NaSe (space group P63/mmc), (11-20) surface, 9.3 Å film by hybrid DFT (HSE06) => IP 4.73 eV
(001) silver selenate surface (space group Fddd, no. 70), 9.4 Å film by DFT (r2SCAN) => IP 6.58 eV
BaPdS2, film with its surfaces parallel to the (110) planes, about 11 Å thick, with Pb for the outermost Ba by TASK => IP 4.68 eV
NaCd2InS4 (space group I-42m), (100) surface, 6.0 Å film by HISS => IP 6.69 eV